First-principles data

According to r2SCAN, Cd4Mg4S2AsTe5 (P2) (intermediate pair configuration) has a total spin moment m_s of the cell of 2 μ_B, a maximum atom-resolved spin moment of 0.421 μ_B and an E_int of the pair (< 0 for attraction) of 0.000 eV.